Simulation summary

intermetallic MgTi5Co6 (space group Immm) by r2SCAN => stiffness matrix element C11 277 GPa, stiffness matrix element C12 89.3 GPa, stiffness matrix element C13 87.2 GPa, stiffness matrix element C22 266 GPa, stiffness matrix element C23 91.7 GPa, stiffness matrix element C33 271 GPa
Au5ZnSb (space group P4/mmm) by r2SCAN => stiffness matrix element C11 132 GPa, stiffness matrix element C12 106 GPa, stiffness matrix element C13 105 GPa, stiffness matrix element C33 131 GPa, stiffness matrix element C44 24.5 GPa, stiffness matrix element C66 33.3 GPa